Computed values

r²SCAN run on Ga2PdTb (Cmcm, no. 63) finished: unscreened Drude ħω_p = 4.32 eV, minimum principal-axis bare plasma energy ħω_p,min = 4.19 eV, lowest plasmon energy = 14.04 eV, −Re(ε)/Im(ε) at a wavelength of 633 nm = 0.06, solar absorptance of an opaque sample = 43 %, visible transmittance T_vis at a film thickness of 10 nm = 27 %
r²SCAN run on Ru3TaZr2 (Cmmm, no. 65) finished: average imaginary part of the interband relative permittivity (800–2500 nm) = 31
r2SCAN+rVV10 run on Y2LiTe3 (Immm, no. 71) finished: shortest Li–Te bond length = 2.98 Å, shortest Y–Te bond length = 3.05 Å
r²SCAN run on RhCr2B2 (Immm, no. 71) finished: reflection dip wavelength λ_dip = 630 nm, reflectance at the dip = 53 %
r²SCAN run on Ba3In2PaO9 (P-3m1) finished: EFG tensor eigenvalue V_zz for In = -0.22 ×10²¹ V/m², indium electric field gradient (EFG) asymmetry parameter = 0.00, magnitude of the In quadrupole coupling constant = 4.10 MHz, highest ν_NQR(In) = 0.683 MHz
r²SCAN run on Zn6RhMn (Fm-3m, no. 225) finished: volume dependence of the magnetic moment, ∂ln m/∂ln V = 0.95, bulk modulus under hydrostatic loading = 122 GPa
r²SCAN run on TiRh4 (I4/m) finished: R at λ = 450 nm = 72 %, R at λ = 550 nm = 71 %, R at λ = 633 nm = 73 %, R at λ = 650 nm = 74 %
r2SCAN+rVV10 run on Au6RbCs3S5 (P31m, no. 157) finished: magnitude of the Rb quadrupole coupling constant = 12.6 MHz, highest ν_NQR(Rb) = 6.30 MHz
r²SCAN run on NbNa2Se3 (P-1, no. 2) finished: average volume per atom = 22.6 Å³ per atom
r²SCAN run on In4Au4Sr3 (Immm, no. 71) finished: real relative permittivity (n² − k²) at 633 nm = -4.9, Im(ε) at 633 nm = 14
r2SCAN+rVV10 run on IrMnSe4 (P2/m, no. 10) finished: net magnetization = 0.00 μ_B/atom
r²SCAN run on Ir7V3 (C2/m, no. 12), Ir-193 Moessbauer spectrometry finished: average isomer shift relative to Ir metal = 0.77 mm/s